DFT results

Sn for Si in the film (site 10, with 8 Ti and 1 Si as neighbours) at a contact of amorphous Ti0.62Si0.38 on Si, sample 2; PET-MAD (a learned potential, unrelaxed); segregation energy from the bulk 1.10 eV
a (10-13) grain boundary in Ru, second form, with C in hole 1 and O for its tight atom; PET-MAD (a learned potential); segregation energy per defect -1.06 eV; boundary energy -0.608 J/m²; excess volume 0.605 Å
second configuration of the Σ9(221) grain boundary in molybdenum; r2SCAN (our DFT code, on a learned potential's structure); specific resistance 0.9432 fΩ m²
Ga for Si in the film (site 8, with 4 Ti, 3 Ge and 1 Si as neighbours) at a contact of amorphous Ti0.33(Si,Ge)0.67 on Si0.5Ge0.5, sample 4; PET-MAD (a learned potential, unrelaxed); segregation energy from the bulk 0.261 eV
single S diffusion step along Si(2+)-O-Si(3+) at the interface of SiO2 with (110) silicon (model C, across site 31, bridge angle 153°, applied strain -0.1%); PET-MAD (a learned potential); energy change in the hop 0.242 eV; migration barrier 0.242 eV
Cu Σ11(113) with O_i at GB site 2; PET-MAD (a learned potential); segregation energy per defect -0.346 eV; boundary energy -0.179 J/m²; excess volume 0.780 Å
O adsorbed on the W/Mo/W(110) sandwich structure; PET-MAD (a learned potential); O adsorption energy at 1/4 ML -4.87 eV; O adsorption energy from 1/4 to 1/2 ML -5.05 eV; O adsorption energy from 1/2 to 1 ML -4.41 eV; upright O vibration at 1/4 ML 505 cm⁻¹
vacancy-containing (20-23) GB in Ru (tight site vacant); r2SCAN (our DFT code, on a learned potential's structure); specific resistance 0.6792 fΩ m²
Mo Σ5(310) GB + C_i (site 1) + S_i (site 2) + O_Mo (tight site); PET-MAD (a learned potential); segregation energy per defect -1.69 eV; excess volume 1.86 Å
Σ9(221) coincidence-site-lattice boundary in molybdenum hosting oxygen in interstitial cavity no. 1; PET-MAD (a learned potential); segregation energy per defect -2.30 eV; boundary energy 0.778 J/m²; excess volume 0.387 Å
S in a void of the film (site 1, with 2 Ti, 3 Ge and 2 Si as neighbours) at a contact of amorphous Ti0.62(Si,Ge)0.38 on Si0.5Ge0.5, sample 3; r2SCAN (VASP, relaxed); segregation energy from the bulk -1.24 eV; shift of the electron barrier -0.157 eV; volume added by the dopant 8.90 Å³
Cu Σ11(113) grain boundary; r2SCAN; boundary energy 0.357 J/m²; excess volume 0.152 Å; specific resistance 0.06132 fΩ m²
As for Si in plane 3 (site 1, with 4 Si as neighbours) at a contact of amorphous Ti0.50Si0.50 on Si, sample 14; a tunnelling model on HSE06 + SOC; log10 of the contact resistivity in Ω cm² -9.26
Σ11(113) grain boundary in Ir with substitutional P at the loose site; r2SCAN (our DFT code, on a learned potential's structure); specific resistance 1.274 fΩ m²
As hopping along Si²⁺-O-Si³⁺ at a rough Si(001)/SiO2 interface (across 30: Si-O-Si 171°) at +6.0% strain; r2SCAN (CP2K, on a learned potential's structure, mesh: 2, spin orbit: False); energy change in the hop -0.0683 eV; migration barrier 1.64 eV
Se hopping along Si²⁺-Si³⁺-O at a Si(001)/SiO2 interface, model B (entry 15: Si-Si 2.32 Å, Si-O-Si 138°) at -1.5% strain with charge +1; PET-MAD (a learned potential); energy change in the hop 3.34 eV; migration barrier 4.14 eV